First-principles data

Ba4Zr2SnTeO12 (R3) by DFT (r2SCAN) → magnetic moment 0.00 Bohr magnetons per atom
RbFeF6 (No. 148) by r2SCAN+U → magnetic moment 0.00 Bohr magnetons per atom
CuAu-ordered GaAlN2 by DFT (r2SCAN) → magnetic moment 0.00 Bohr magnetons per atom
BeB2 (No. 166) by DFT (r2SCAN) → magnetic moment 0.00 Bohr magnetons per atom
Mo5SiAs2 (No. 140) by DFT (r2SCAN) → magnetic moment 0.00 Bohr magnetons per atom
Ac4AsS3 (No. 12) by DFT (r2SCAN) → magnetic moment 0.00 Bohr magnetons per atom
Na2TaNbO4 (No. 51) by DFT (r2SCAN) → magnetic moment 0.00 Bohr magnetons per atom
Cs2InAsTe (C2/m) by r2SCAN+rVV10 → magnetic moment 0.00 Bohr magnetons per atom
Cs2Au5In8 (R-3m) by DFT (r2SCAN) → magnetic moment 0.00 Bohr magnetons per atom
SrBeSi (P63/mmc) by r2SCAN+rVV10 → magnetic moment 0.00 Bohr magnetons per atom
Ba3ScSbTeS3 (No. 147) by r2SCAN+rVV10 → magnetic moment 0.00 Bohr magnetons per atom
AgTaO3 (No. 167) by DFT (r2SCAN) → magnetic moment 0.00 Bohr magnetons per atom
Pt2TiO6 (No. 12) by DFT (r2SCAN) → magnetic moment 0.00 Bohr magnetons per atom
ScRuSb (No. 131) by DFT (r2SCAN) → magnetic moment 0.00 Bohr magnetons per atom
Tl2PbTe3 (No. 164) by r2SCAN+rVV10 → magnetic moment 0.00 Bohr magnetons per atom
Cu2AlTe2I (No. 119) by DFT (r2SCAN) → magnetic moment 0.00 Bohr magnetons per atom
SiTe2 (No. 166) by r2SCAN+D4 → magnetic moment 0.00 Bohr magnetons per atom
Sr3IrO6 (No. 14) by DFT (r2SCAN) → magnetic moment 0.00 Bohr magnetons per atom
Ag2BeSiS4 (I-42m) by hybrid DFT (HSE06) → magnetic moment 0.00 Bohr magnetons per atom
BaGeAs8O12F6 (No. 10) by hybrid DFT (HSE06) → magnetic moment 0.00 Bohr magnetons per atom
Ca2MgZn (No. 225) by DFT (r2SCAN) → magnetic moment 0.00 Bohr magnetons per atom
YAl3Ge3 (No. 148) by DFT (r2SCAN) → magnetic moment 0.00 Bohr magnetons per atom
Na4Li2GeSbS2 (No. 132) by vdW-DF3-opt2 → magnetic moment 0.00 Bohr magnetons per atom
half-Heusler YPtSb by HSEsol → magnetic moment 0.00 Bohr magnetons per atom
cation-ordered wurtzite Zn3WN4 by DFT (r2SCAN) → magnetic moment 0.00 Bohr magnetons per atom
NaCaBrCl4 (Pnma) by HSEsol → magnetic moment 0.00 Bohr magnetons per atom
Ba3Al2ThO8 (No. 14) by DFT (r2SCAN) → magnetic moment 0.00 Bohr magnetons per atom
Sc3B4O (No. 194) by DFT (r2SCAN) → magnetic moment 0.00 Bohr magnetons per atom
KTlIn2TeSe3 (No. 127) by r2SCAN+rVV10 → magnetic moment 0.00 Bohr magnetons per atom
CuHgCdInS4 (No. 82) by r2SCAN+rVV10 → magnetic moment 0.00 Bohr magnetons per atom
Hg2In4Sn3 (No. 139) by DFT (r2SCAN) → magnetic moment 0.00 Bohr magnetons per atom
Pt3Ga3Si4 (No. 229) by DFT (r2SCAN) → magnetic moment 0.00 Bohr magnetons per atom